DFT-r2SCAN gives cleavage on the (001) plane of Rh2Si (space group Pnma, #62) (Co2Si-type cell with c > a > b, cleaved at a 0.80 Å layer spacing, leaving Rh atoms topmost on each face) (remark: r2SCAN probably overstates the clean faces' magnetism) a traction at a rigid opening displacement of 0.15 Å of 17.5 GPa, a traction at a rigid opening displacement of 0.3 Å of 25.7 GPa, a traction at a rigid opening displacement of 0.45 Å of 28.7 GPa, a traction at a rigid opening displacement of 0.52 Å of 29.0 GPa, a traction at a rigid opening displacement of 0.6 Å of 28.7 GPa and a traction at a rigid opening displacement of 0.8 Å of 26.9 GPa.
DFT-r2SCAN gives cleavage through a sheet of Mn on Ru sites in the (0001) plane of ruthenium (space group P6_3/mmc, #194) (Γ_Mn = 3.95 nm⁻² (1 per 4 primitive 2D cells), cell charge q = 0, cleaved between atomic planes spaced by 2.13 Å) (remark: r2SCAN probably overstates the clean faces' magnetism) a traction at a rigid opening displacement of 0.25 Å of 29.2 GPa, a traction at a rigid opening displacement of 0.45 Å of 36.0 GPa, a traction at a rigid opening displacement of 0.56 Å of 36.7 GPa, a traction at a rigid opening displacement of 0.65 Å of 36.3 GPa, a traction at a rigid opening displacement of 0.9 Å of 32.2 GPa and a traction at a rigid opening displacement of 1.4 Å of 20.4 GPa.